Computed values

Crystal, Symmetry, System, lab value, Method, Result
NaAu₃O₂, P3̄m1, -, -, DFT-PBE, elastic stiffness coefficient c44 -2.17 GPa
TiTaCSi, R3m, -, -, MACE-MPA-0 (machine-learned potential), elastic stiffness coefficient c44 54.05 GPa; ν_H 0.337; v_L (polycrystal) 5.462 km s⁻¹; shear sound speed (polycrystalline) 2.707 km s⁻¹; Debye temperature derived from elastic moduli 379.6 K
rock-salt hafnium nitride, -, -, "C44 = 150 GPa (rock salt), Poisson's ratio = 0.25 (cubic), Debye temperature = 421 K (B1, calorimetric, computed per mole of metal atoms only, low-temperature specific heat)", DFT-PBE, elastic stiffness coefficient c44 113.8 GPa; ν_H 0.260; v_L (polycrystal) 5.880 km s⁻¹; shear sound speed (polycrystalline) 3.347 km s⁻¹; Debye temperature derived from elastic moduli 490.6 K
FeNi₂, I4/mmm, -, -, EAM (force field), elastic stiffness coefficient c44 116.6 GPa; ν_H 0.315; v_L (polycrystal) 5.279 km s⁻¹; shear sound speed (polycrystalline) 2.746 km s⁻¹; Debye temperature derived from elastic moduli 409.6 K
BiLaO₃, R3c, at a pressure of 5 GPa, -, CHGNet 0.3.0 (machine-learned potential), elastic stiffness coefficient c44 19.62 GPa; ν_H 0.359; v_L (polycrystal) 3.540 km s⁻¹; shear sound speed (polycrystalline) 1.658 km s⁻¹; Debye temperature derived from elastic moduli 219.8 K
TaMoGeSi₃, P4mm, -, -, PET-OMat-S (machine-learned potential), elastic stiffness coefficient c44 159.3 GPa; ν_H 0.195; v_L (polycrystal) 6.604 km s⁻¹; shear sound speed (polycrystalline) 4.063 km s⁻¹; Debye temperature derived from elastic moduli 546.4 K
Fe₂PtPd, P4/mmm, -, -, EAM (force field), elastic stiffness coefficient c44 91.03 GPa; ν_H 0.370; v_L (polycrystal) 4.504 km s⁻¹; shear sound speed (polycrystalline) 2.049 km s⁻¹; Debye temperature derived from elastic moduli 292.5 K
Sr₃HfZr₂O₉, P4/mmm, -, -, CHGNet 0.3.0 (machine-learned potential), elastic stiffness coefficient c44 49.78 GPa; ν_H 0.312; v_L (polycrystal) 6.560 km s⁻¹; shear sound speed (polycrystalline) 3.427 km s⁻¹; Debye temperature derived from elastic moduli 466.9 K
TaReAl10, P312, -, -, PET-OMat-S (machine-learned potential), elastic stiffness coefficient c44 100.9 GPa
Ge3Si3N8, R-3m, -, -, PET-OMat-S (machine-learned potential), "elastic stiffness coefficient c44 186.4 GPa; ν_H 0.180; hardness (Vickers, empirical estimate) 31.62 GPa; v_L (polycrystal) 10.09 km s⁻¹; shear sound speed (polycrystalline) 6.298 km s⁻¹; Debye temperature derived from elastic moduli 982.1 K"
TiMoCo₃Al₃, R3̄m, -, -, MACE-MPA-0 (machine-learned potential), elastic stiffness coefficient c44 48.92 GPa; ν_H 0.319; v_L (polycrystal) 5.979 km s⁻¹; shear sound speed (polycrystalline) 3.084 km s⁻¹; Debye temperature derived from elastic moduli 435.1 K
rutile HfO2, P42/mnm, -, HfO2 (phase not stated): Poisson's ratio = 0.25 (bulk value), DFT (LDA), elastic stiffness coefficient c44 108.3 GPa; ν_H 0.305